Simulation summary

* PdPt3Ge2 (space group Pmc21): DFT-r2SCAN length of lattice vector a 3.733 Å, unit cell dimension b 7.579 Å, c lattice constant 6.592 Å